DFT results

[r²SCAN+rVV10//rev-vdW-DF2] the reaction BHF* → BF* + H* on Ir(111) (remark: not checked against measurements): reaction energy (each species adsorbed separately) = -1.59 eV